First-principles data

| Crystal | Symmetry | System | Functional | Remark | Result |
|---|---|---|---|---|---|
| gas-phase negative ion formation via e⁻ + SiCl2Br2 → SiCl2Br⁻ + Br | - | - | B2GP-PLYP-D3(BJ)//ωB97X-D3(BJ) | not checked against measurements | thermochemical onset at 0 K 0.89 eV |
| reaction H2O* + O* → 2 OH* on Si-terminated tetragonal WSi2(112) | - | - | harmonic transition-state theory on r2SCAN+rVV10//rev-vdW-DF2 | the same calculation in rev-vdW-DF2 missed its lab check on barriers; the surface itself rearranges | log10 of the reverse rate coefficient in s⁻¹ per surface site at 300 °C, for unit coverages of the reacting species 0.7 |
| amorphous Si2N2O substrate exposing 1.7 NH2, 3.4 OH and 3.4 NH sites per square nanometer | - | reaction O-H* + MoCl5 → O-MoCl4* + HCl at a full inhibitor layer of (dimethylamino)trimethylsilane (bound by SiMe3(NMe2) + H* → SiC3H9* + C2H7N; 2.5 per nm²), 1.18 nm² supercell, gas pressure 10 Pa | transition-state theory on rev-vdW-DF2//r2SCAN+rVV10 | not checked against measurements; its edge-sharing tetrahedra may be unusually reactive; one patch of a glass that a learned potential made; the slab has a lower form; with estimated vibrations | log10(k/s⁻¹) from the adsorbed state at 400 °C -6.4 |
| the gas-phase dissociation SiF3(O2CH) → SiF3 + O2CH | - | - | r2SCAN-D4//ωB97X-D3(BJ) | not checked against measurements | bond cleavage energy at 0 K 4.98 eV |
| Σ7 (111) twist grain boundary in fcc Ag | - | - | r²SCAN | - | d_min(Ag-Ag) 2.70 Å |
| gaseous CrOBr⁺ | - | triplet, cation of: bromooxochromium | ωB97M-V//ωB97X-D3(BJ) | the singlet is spin-contaminated, so the true gap is probably about twice this; a ground state's spin is unsure | E(singlet) − E(triplet) 0.50 eV |
| H-passivated Si0.5Ge0.5(100)-2×1 surface with one H atom per dimer atom | - | band of the bend of SiH bonded to two Ge and Si (4 modes per cell) at the reacting site before the step Si-H* + Hf(NMe2)4 → Si-Hf(NMe2)3* + HNMe2, cell area 1.2 nm² | GGA-PBEsol | not checked against measurements; one random arrangement of the alloy; rough, from few k-points | sum of the two in-plane components of the infrared intensity per cell 1600 km/mol |
| amorphous SiO2 bearing 4.1 silicon-bound CH3 groups per square nanometer | - | Cl atom (bonded to Al) of intact adsorbed AlMe2Cl, coverage = 0.69/nm2 | HSE06 ΔSCF on r2SCAN+rVV10 geometries | its lab check passed, but had no case like this; one small patch, and a learned potential made the glass | E_B(Cl 2p3/2) (adsorbate-free surface E_vac = 0, calibrated to one experimental line) 203.23 eV |
| rutile TiO2 with 1 Y for Ti and 1 Ta for Ti in 8 formula units | - | lowest arrangement found, stress-free, space group Cm | GGA-PBEsol | not checked against measurements | lowest zone-center optical phonon frequency of the 24-atom cell without LO-TO splitting 24 1/cm; highest optic-mode wavenumber at the Brillouin-zone centre (cell of 24 atoms, LO–TO splitting omitted) 831 1/cm |
| one H2O molecule on free-standing graphene with a divacancy whose 4 rim atoms are replaced by O | - | translocation transition state | r2SCAN+rVV10 | - | harmonic frequency of the guest's 7th highest mode (frozen sheet) 403 1/cm; imaginary vibrational frequency along the pathway with the membrane atoms frozen 225 1/cm |
| Y5Ru2 | C2/c | crystal structure from r²SCAN, cell edges b, c, a in order of increasing length | r2SCAN + SOC | - | resistivity times electron mean free path (same λ for all states, from the directional mean of the conductivity) 33.7 ×10⁻¹⁶ Ω m² |
| bare AlN(10-10) surface | - | N atom (bonded to 2 C, and to Al of the surface) of intact adsorbed pyridine, coverage = 1.08/nm2 | HSE06 ΔSCF on r2SCAN+rVV10 geometries | its lab check passed, but had no case like this; less sure, as electrons probably drifted into a level that the hole pulls down | E_B(N 1s) (adsorbate-free surface E_vac = 0, calibrated to one experimental line) 405.49 eV; E_B(N 1s) − E_B(substrate N 1s) 4.37 eV |
| an isolated pair of neutral Pt and Pb atoms | - | lowest electronic state found, spin-unrestricted | scalar-relativistic r2SCAN | - | ⟨S²⟩ at 1 Å 2.01; ⟨S²⟩ at 1.1 Å 2.01; ⟨S²⟩ at 1.2 Å 2.01; ⟨S²⟩ at 1.3 Å 2.01; ⟨S²⟩ at 1.4 Å 2.01; ⟨S²⟩ at 1.5 Å 2.01 |
| Y-doped monoclinic HfO2 (P21/c) with Y on 12.5% of cation sites and charge-compensating vacancies on 3.12% of O sites | - | fully relaxed, single Hf28Y4O62 SQS | r2SCAN+rVV10 | - | monoclinic angle β 99.0 degrees; unit-cell volume per cation site 34.96 Å³ |
| single gas-phase pair of neutral Co and Cu atoms | - | unrestricted formalism, lowest electronic state obtained | scalar-relativistic LDA | unlike r2SCAN's | 2M_S at R = 0.5 Å 0.00; 2M_S at R = 0.9 Å 0.00; 2M_S at R = 1.3 Å 0.00 |
| Si at the symmetric Σ9 (221)[1-10] tilt GB in Mo (bcc) | - | substitutional at Mo site, 3.36 solute atoms/nm² | r2SCAN + Landauer transport | this method missed its lab check on pure metals' clean boundaries; may not be converged | solute-induced increase in specific grain boundary resistance 0.234 fΩ m²; AR 1.13 fΩ m²; electron reflection coefficient R (mean) 57.5 %; Landauer conductance per unit area 0.5094 ×10¹⁵ S/m² |
| aqueous [Fe(C2H7O7P2)(OH)(H2O)4]⁺ | - | octahedral, sextet, ligand bound by 1 phosphoryl O, protonated at alcohol O and phosphoryl O ×3; ligand, in any protonation state: 1-hydroxyethane-1,1-diphosphonate | ωB97M-V/SMD//B3LYP-D4 with no outer waters | - | IAO charge on Fe 1.94 e; intrinsic atomic orbital charge on the 1-hydroxyethane-1,1-diphosphonate ligand -0.84 e; average H2O ligand charge (IAO) 0.10 e; IAO charge on the hydroxide ligand -0.50 e; net atomic charge of the most positive H from IAO population analysis 0.446 e; spin population on Fe 4.34 |
| Σ5 (310)[001] symmetric tilt GB in CsCl-type NiAl with S on Al sites | - | solute coverage 1.29 atoms/nm² | r²SCAN | - | smallest distance between an sulfur atom and any nickel atom 2.24 Å; smallest distance between an sulfur atom and any aluminum atom 2.45 Å; solute-induced expansion normal to the boundary (relative to the clean boundary) -0.03 Å |
| one Ag atom on free-standing monolayer h-BN with a Stone-Wales defect | - | where it lands from above | r2SCAN+rVV10 | the atom heals the defect | Ag Bader charge 0.00 e; Ag magnetic moment (Hirshfeld) 0.84 μ_B; total magnetization 1 μ_B; shortest Ag–N distance d_min 2.73 Å; shortest Ag–B distance d_min 3.08 Å |
| missing O atom near the interface of amorphous SiO2 with amorphous InGaZnO4 | - | 0.8 Å from interface 1 in a-InGaZnO4, coordinated by 1 Ga, 1 In and 1 Si | HISS | one site in one model; one charge is only metastable; the glass itself may hold the carrier; a lower structure may be missing; the same calculation in HSE06 missed its lab check | E(+2/+1) − E_V, with E_V of amorphous InGaZnO4 4.48 eV; E(+2/0) − E_V, with E_V of amorphous InGaZnO4 3.87 eV |
| GaN(10-10) with all outermost Ga and N atoms singly capped by F and H respectively | - | etch step *NH + HBr(g) → Br (on 1 Ga) + *NH-H (HBr splitting its H-Br bond), 0.99 nm² surface cell | rev-vdW-DF2//r2SCAN+rVV10 | not checked against measurements | ΔE‡ relative to the adsorbed reactants 1.87 eV; transition state energy E_TS referenced to the free reactants 1.45 eV; E_a (reverse) 0.51 eV |
| Sn(acac)2/hydroxylated α-Al2O3(0001), bridging OH density 15.3 nm⁻² | - | coverage 0.73 × 10¹⁴ cm⁻², molecular state | HSE06-D3//r2SCAN+rVV10 | not checked against measurements | ΔE_ads (negative means binding) -1.59 eV |
| reactant complex (RC) for MoOF4 + Si(OH)2(OSiH3)2 → MoO(OSi(OH)(OSiH3)2)F3 + HF in the gas phase | - | singlet; second reactant: a molecular model of a geminal silanol; surface modeled: silica | ωB97X-D3(BJ) | - | Mo-F internuclear distance for the bond broken in going from reactants to products 1.84 Å; Mayer bond order (MBO) of the Mo–F bond cleaved during the reaction 0.92; H-O internuclear distance for the bond broken in going from reactants to products 0.96 Å; Mayer bond order (MBO) of the H–O bond cleaved during the reaction 0.91; d(Mo–O) for the bond formed by the reaction 2.36 Å; molybdenum-oxygen bond order from Mayer analysis for the bond that the reaction forms 0.25 |
| bare Al(111) following bromine adsorption, 3.6 × 10¹⁴ cm⁻² Br added | - | reaction 1/2 Br2(g) → Br(surface), 0.83 nm² surface cell | rev-vdW-DF2//r2SCAN+rVV10 | r2SCAN+rVV10 missed its lab check | coverage-averaged reaction energy, 0 → this coverage -1.75 eV; mean reaction energy between 1.2 nm⁻² and this coverage -1.73 eV |
| Cu | Fm-3m | freestanding (111) thin film (t = 1.24 nm), 6 ML, T = 300 K, I ∥ [10-1], atomic-sphere projection | r²SCAN | - | layer-resolved ballistic conductance fraction (layer 1 from the top) 17.3 %; layer-resolved ballistic conductance fraction (layer 2 from the top) 16.1 %; layer-resolved ballistic conductance fraction (layer 3 from the top) 16.6 % |
| amorphous phase of InGaZnO4 (270 K/ps quench) | - | Zn atom (bonded to 4 O; 2.48 Å from the defect) at an O vacancy holding two H (charge +2; as one H on metal and a hydroxyl; the missing O was bonded to 2 In and 2 Ga; nearest metals Ga at 1.8 Å, In at 2.0 Å, Ga at 2.4 Å, In at 2.6 Å and In at 3.7 Å) | r²SCAN | not checked against measurements; a learned potential made the glass; without the cell's charged background, about 0.2 eV higher per unit of positive charge; with the core hole its sign may differ | initial-state Zn 1s core-level binding energy shift relative to the Zn average in the defect-free film 0.37 eV; defect-induced initial-state shift in the Zn 1s binding energy of the same atom 0.71 eV |
| adsorbed 1,3-C6H8 (cyclohexadiene) on Ir(211) | - | chd: 1,3-cyclohexadiene | detailed balance with unit sticking on rev-vdW-DF2 | this method missed its lab check on binding energies | log10 of the rate constant for desorption in s⁻¹ at 200 °C -17.6; log10 of the rate constant for desorption in s⁻¹ at 300 °C -11.4; log10 of the rate constant for desorption in s⁻¹ at 400 °C -7.0 |
| erbium-doped AlN, hexagonal BN-like polymorph with planarity enforced, 8.33% cation-site doping | - | fully relaxed, single Al44Er4N48 SQS | LDA | not checked against measurements | total energy relative to the wurtzite structure 171.9 meV per formula unit |
| single gas-phase pair of neutral He and Te atoms | - | lowest state found, head-on (180° c.m. scattering), c.m. energies | scalar-relativistic LDA | not checked against measurements | closest-approach distance at 1 eV 1.802 Å; closest-approach distance at 3 eV 1.422 Å; closest-approach distance at 10 eV 1.157 Å; closest-approach distance at 30 eV 0.929 Å; closest-approach distance at 100 eV 0.680 Å; closest-approach distance at 300 eV 0.4642 Å |
| polar Pca2₁ phase of Hf0.5Zr0.5O2 with 3.12 cat.% Cd and compensating vacancies on 1.56% of O sites | - | zero stress, single Zr16Hf15CdO63 SQS, lowest-energy unconstrained switching path found, 32 f.u. reversed | r²SCAN | not checked against measurements | energy barrier to polarisation reversal, ΔE_b 46.1 meV per formula unit |
| H-passivated Ge0.875Sn0.125(001)-2×1, except at the reaction site, pseudomorphic to Ge with −1.9% in-plane strain | - | reaction SiHCl3(g) → SiHCl2* + Cl* (dissociative adsorption) at the two atoms of one dimer (bare Ge and bare Ge), 2.56 nm² surface cell | r2SCAN+rVV10 | one random arrangement of the alloy | Si-Ge internuclear distance across the new bond in the optimized product structure 2.36 Å; Cl-Ge internuclear distance across the new bond in the optimized product structure 2.19 Å |
| pre-reactive complex for the protonolysis reaction SnCl4 + N2H4 → Sn(NH2NH)Cl3 + HCl in the gas phase | - | 2S+1 = 1 | ωB97X-D3(BJ) | - | Sn-Cl internuclear distance for the bond broken in going from reactants to products 2.33 Å; Mayer bond order (MBO) of the Sn–Cl bond cleaved during the reaction 0.93; H-N internuclear distance for the bond broken in going from reactants to products 1.02 Å; Mayer bond order (MBO) of the H–N bond cleaved during the reaction 0.98; d(Sn–N) for the bond formed by the reaction 2.30 Å; tin-nitrogen bond order from Mayer analysis for the bond that the reaction forms 0.55 |